DFT results

CH3C(CH)N/Mo(110) by rev-vdW-DF2 → shortest adsorbate-to-substrate C–Mo bond distance 2.17 angstrom, shortest adsorbate-to-substrate N–Mo bond distance 2.06 angstrom, C–H bond distance in the adsorbate 1.10 angstrom, largest C-C bond length inside the adsorbate 1.50 angstrom, C–N bond distance in the adsorbate 1.39 angstrom